DFT results

crystal	space group	case	method	remark	result
alpha-quartz SiO2	P3_221	B_Si-Na_i, charge +1, C1 symmetry, local vibrational mode: the highest of 4	DFT-r2SCAN	-	fraction of the mode's kinetic energy localized on the defect's B atom 0.59; modal KE fraction (O neighbour, 1.36 Å from defect B) 0.17; modal KE fraction (O neighbour, 1.35 Å from defect B) 0.15; vibration angle of the defect's B atom with respect to the c-axis 32 deg
one Sn atom filling a single Ni vacancy 0.1 Å beneath the Ni/Si-terminated (010) facet of NiSi	-	Sn relaxes to an off-site position, axes chosen so that b < a < c	r2SCAN+rVV10 on rescaled rev-vdW-DF2 geometries	the same calculation in rev-vdW-DF2 missed its lab check on pure metals; metastable, as a structure with a displaced host atom lies lower	substitution energy (Sn taken from solid α-Sn, Ni returned to ferromagnetic solid Ni) 0.28 eV; energy change on moving the impurity to this site from an equivalent site 5.0 Å below the surface -3.92 eV
F2 adsorbed on Si(110), with one H on each top Si atom	-	coverage 0.80 per nm², reacted: split into 2 × F (on Si), 1 F-F bond opened	r2SCAN+rVV10	not checked against measurements	reactive adsorption energy relative to the gas-phase molecule (negative = exothermic) -7.67 eV
monoclinic (P21/c) Hf0.5Zr0.5O2 with Ce on 6.25% of the cation sites	-	stress-free, one quasi-random Hf15Zr15Ce2O64 cell	DFT-PBEsol	-	min(apc, bpc, cpc) 5.142 Å; intermediate edge length of the pseudocubic cell 5.213 Å; length of the longest pseudocubic cell edge 5.309 Å
vapor-phase conversion of SiH2Cl2 and Zn(C2H5)2 into SiHCl2CH2CH3 and ZnH(C2H5) by exchange of ligands	-	-	r2SCAN-D4//ωB97X-D3(BJ)	not checked against measurements	enthalpy of the singlet transition state relative to the separated reactants at 298 K 86.5 kJ mol⁻¹
Ga-Zn-O in the amorphous phase (Ga:Zn at. ratio 2:1)	-	O atom (neighbours Ga at 1.86 Å (which has 4 O), Ga at 1.88 Å (4 O), Ga at 2.01 Å (4 O); 2.49 Å from the defect) at an O vacancy (charge +1; the missing O was bonded to 3 Ga; nearest metals Ga at 1.8 Å, Ga at 1.9 Å, Ga at 2.7 Å, Ga at 3.4 Å and Zn at 3.4 Å)	DFT-r2SCAN	a learned potential made the glass; this form is never the stable one in HSE06	Ns↑ − Ns↓ in the atom's PAW sphere 0.007 electrons; p-orbital spin population in the atom's PAW sphere 0.031 electrons
amorphous HfO2 with 6.7 OH per nm²	-	reaction OH* + nPrCOOH → C4H7O2* + H2O (nPrCOOH = butanoic acid), 1.19 nm² cell, gas at 10 Pa	transition-state theory on ωB97M-V//r2SCAN+rVV10	r2SCAN+rVV10 missed its lab check on sticking probabilities; an upper limit; no saddle was found; one patch of a glass that a learned potential made; with estimated vibrations	decadic logarithm of the reaction probability per incident molecule at 250 °C 0.0
InGaZnO4 in a low-density amorphous state at 5.24 g/cm³	-	Zn atom (bonded to 4 O; to 5 O without the defect; 3.66 Å from the defect) at an O vacancy (charge 0; the missing O was bonded to 1 In, 1 Ga and 1 Zn; nearest metals Ga at 1.5 Å, In at 1.9 Å, Zn at 3.0 Å, Zn at 3.4 Å and Zn at 3.7 Å)	DFT-r2SCAN	not checked against measurements; a learned potential made the glass; with the core hole its sign may differ	ΔEB(Zn 1s, initial state) with respect to the pristine-film Zn average -0.17 eV; initial-state Zn 1s core-level shift (CLS) from the same atom's binding energy in the pristine structure -0.14 eV
amorphous mixed oxide of indium, gallium and zinc in the atomic proportions 1:2:1	-	Ga atom (bonded to 4 O at 1.80 to 1.85 Å) (the lower in coupling of 2 such), defect-free, melt-quenched sample 3	DFT-r2SCAN	such values missed their lab check; a learned potential made the glass	⁷¹Ga C_Q -11.8 MHz; quadrupole asymmetry parameter η 0.26
CuAl2	I4/mcm	V_Al–F complex, Al vacancy creation plus F insertion beside 2 Al, chemical potentials set by F2 gas and pure aluminum	RPBE on rescaled r2SCAN geometries	not checked against measurements	energy of solution ΔE_sol (ZPE not included) -1.99 eV; solution energy E_sol with r²SCAN ZPE -1.97 eV
oxygen interstitial (O_i) in amorphous In-Zn oxide with In:Zn = 1:5	-	at a site where it rests at charge 0 as a peroxide ion, with O bonded to In at 2.19 Å, Zn at 2.32 Å, and O bonded to Zn at 1.99 Å, Zn at 2.02 Å, In at 2.34 Å, Fermi level at the conduction band minimum, against ½O2	DFT-HSE06	a learned potential made the glass; not checked against measurements, and a related check on crystals missed; one site in one model	formation energy at charge -2 -1.27 eV
ZnO	-	N_i, overall spin moment 2 μB when the defect charge is +1, 1 μB when it is 0	DFT-r2SCAN	from an extrapolated curve; such barriers missed their lab check, and real ones can be far lower	classical electron-capture energy barrier from the crossing of the configuration-coordinate curves, initial charge +1 0.18 eV; Marcus barrier for conduction-band electron capture by the +1 charge state 0.17 eV; classical hole trapping barrier from configuration-coordinate potential energy curves, defect charge 0 before capture 0.02 eV; hole capture barrier from Marcus theory (initial charge state 0) 0.01 eV
planar-constrained hexagonal h-Al0.75Sc0.25N with 16.7% of the cations replaced by Y	-	relaxed lattice parameters and positions (zero stress), one Al28Sc12Y8N48 SQS, no configurational averaging	r2SCAN+rVV10	not checked against measurements	E − Ewz 117.3 meV per formula unit
Ta at the Σ5 (210)[001] symmetric tilt grain boundary in fcc Ir	-	1.21 solute atoms per nm²	RPBE	the same calculation in r2SCAN missed its lab check	lowest segregation energy E_seg,min with respect to the most stable solute site in bulk Ir (negative if bound) -0.16 eV
gaseous VI3	-	name: vanadium triiodide	B2GP-PLYP-D3(BJ)//ωB97X-D3(BJ)	not checked against measurements; an electronic state is unsure	vertical ionization potential 8.01 eV; adiabatic electron affinity 3.34 eV
gas-phase reaction Co(EtCp)2 + HF → Co(EtCp)F + EtCpH	-	-	r2SCAN-D4//PBE0-D3(BJ)	not checked against measurements; a ground state's spin is unsure	reaction enthalpy at 298 K 98.7 kJ mol⁻¹
β-Si3N4(0001) slab capped with 6.0 NH2/nm² and 6.0 NH/nm²	-	etch step (*N)SnF3 + HCl(g) → *NH + SnClF3(g) (HCl breaking the last Sn-N back bond; once the site has reacted with 2 HF; Sn in place of the reacting Si atom; the site also has a dative bond to *NH; the site also has a dative bond to *NH2), 1.50 nm² supercell	HSE06-D3(BJ)//r2SCAN+rVV10	r2SCAN+rVV10 missed its lab check on barriers; a higher saddle may lie on the way; the saddle covers only a later part of the step	reaction barrier measured from the adsorbed initial state 0.88 eV; E(TS) − E(separated reactants) 0.31 eV; overall energy barrier (largest increase from any state to a subsequent one, including desorption) 2.05 eV
W native oxide, modeled as a-WO3 with 4.1 OH/nm²	-	reaction Hf(NMe2)4 → HfC8H24N4(H2)* (in which the surface's O-H bond parts, with what it took from the surface in brackets; Hf(NMe2)4 = tetrakis(dimethylamido)hafnium) at a full inhibitor layer of (dimethylamino)trimethylsilane (bound by SiMe3(NMe2) + H* → SiC3H9* + C2H7N; 2.7 per nm²), 1.46 nm² surface unit cell	rev-vdW-DF2//r2SCAN+rVV10	not checked against measurements; one patch of a glass that a learned potential made	E(adsorbed products) − E(separated reactants) 1.69 eV
otherwise hydrogen-terminated Si(001) 2x1 surface	-	reaction SiHCl3(g) → SiHCl2* + Cl* (dissociative adsorption) at the two atoms of one dimer (bare Ge and bare Ge), surface cell area 2.36 nm²	transition-state theory on r2SCAN+rVV10	this method missed its lab check on barriers	log10 of the surface reaction rate constant in s⁻¹, starting from the adsorbed state, at 800 °C 10.0; log10 of the surface reaction rate constant in s⁻¹, starting from the adsorbed state, at 1000 °C 10.3
L12 Al3Sc	-	In_Sc	RPBE	not checked against measurements	isotropic elastic dipole (positive for lattice expansion) 5.4 eV
amorphous In-Ga-Zn oxide (In:Ga:Zn = 2:1:2)	-	mean spectrum of 8 random O atoms, defect-free, quenched sample 1, 1 eV broadening, energy scale calibrated to ZnO's measured peak	r2SCAN with half a core hole	not checked against measurements; a learned potential made the glass	peak absorption cross section at the oxygen K edge (1st peak out of 2) 0.94 Mb; O K-edge XAS intensity at the top of peak 2 of 2 (as a cross section) 1.00 Mb
gaseous P(OMe)3	-	name: trimethoxyphosphine	ωB97X-D3(BJ)	-	P partial atomic charge (Hirshfeld) 0.28 e; algebraically smallest sum of Hirshfeld atomic charges over one CH₃O ligand -0.10 e; highest charge on one methoxido ligand from Hirshfeld population analysis -0.09 e
Rh(111) (clean surface)	-	O atom (bonded to O, and to Rh of the surface) of intact adsorbed O2, surface concentration Γ = 1.01 nm⁻²	r2SCAN+rVV10	-	interatomic distance between bonded O atoms 1.41 Å; adsorbate–substrate bond distance d(O–Rh) 1.96 Å; perpendicular height above the outermost heavy atom of the adsorbate-free substrate 1.9 Å
gas-phase reaction SiMe(OMe)3 → Si(OMe)3 + Me	-	-	a collision-limit estimate on ωB97M-V//PBE0-D3(BJ)	not checked against measurements	log10 k∞ (s⁻¹), upper bound, 200 °C -27.7; log10 k∞ (s⁻¹), upper bound, 300 °C -19.7; log10 k∞ (s⁻¹), upper bound, 400 °C -14.1
GaAl7N8	Cm	Cr_Al, ordered-alloy cell, site 4b, N coordination number 4, mean interatomic distance to these N atoms 1.89 Å	r2SCAN with HSE06 band edges	a charge may not be stable; this method missed its lab check	maximum stable charge state 3 e; lowest stable charge state -2 e
amorphous Si2N2O surface terminated with 1.7 NH2, 3.4 OH and 3.4 NH groups per nm²	-	reaction N-H* + SiH3Me → N-SiH2Me* + H2 (SiH3Me = methylsilane), 1.18 nm² surface unit cell	HSE06-D3(BJ)//r2SCAN+rVV10	not checked against measurements; its edge-sharing tetrahedra may be unusually reactive; one patch of a glass that a learned potential made; the slab has a lower form	E(adsorbed products) − E(separated reactants) -0.62 eV; reaction energy from the separated reactants to the separated products -0.55 eV; desorption energy of the gaseous by-product 0.06 eV
wurtzite CdSe	-	Si_Se	r2SCAN+rVV10 with HSE06 band edges	spin-orbit coupling matters here, and is left out	transition level ε(0/2+) measured from the VBM 0.61 eV; transition level ε(0/2+) measured down from the CBM 0.98 eV; transition level ε(-/0) measured from the VBM 1.08 eV; transition level ε(-/0) measured down from the CBM 0.51 eV
In-Ga-O in the amorphous phase (In:Ga at. ratio 3:1)	-	In atom (bonded to 5 O at 2.02 to 2.25 Å), defect-free, melt-quenched sample 3	LAK on r2SCAN geometries	such values missed their lab check, which had only other elements; a learned potential made the glass; the sign means little, as η is near 1	QCC C_Q for In-115 -256 MHz
N(CH3)2 adsorbed on Si-terminated tetragonal MoSi2(112) precovered with 14.5 Si per nm²	-	1.65 nm² cell	optB88-vdW//rev-vdW-DF2	the same calculation in rev-vdW-DF2 missed its lab check on clean surfaces; the surface itself rearranges; the search may have missed a lower arrangement of the layer; the clean surface's cell may differ in width	adsorption energy relative to that on the clean surface (positive = destabilized) -0.22 eV
wurtzite AlN	P63mc	Sb on Al's site, neutral	PBEsol (partly with r2SCAN force constants) + T-matrix	not checked against measurements	phonon frequency at the scattering resonance 2.4 THz
the gas-phase ion-pair formation e⁻ + SnMe3(NHMe) → SnMe3⁻ + NHMe⁺ (rearranged) + e⁻	-	-	PBE0-D3(BJ)//ωB97X-D3(BJ)	not checked against measurements	thermodynamic threshold (T = 0 K) 7.45 eV
CHCO on W(110)	-	-	rev-vdW-DF2	-	smallest bond length between C of the adsorbate and W of the surface 2.11 Å; smallest bond length between O of the adsorbate and W of the surface 2.17 Å; C–H bond length in the adsorbate 1.10 Å; C–C bond distance in the adsorbate 1.42 Å; C–O bond length in the adsorbate 1.30 Å